Simulation summary

* cubic Ta₂CaO₆ [#200]: r2SCAN D_calc 7.02 g/cm^3, energy relative to competing phases 87 meV per atom, atomisation energy per atom 7.10 eV/atom
* orthorhombic La₃O₆B [#31]: r2SCAN magnetic moment per atom 0.00 μB/atom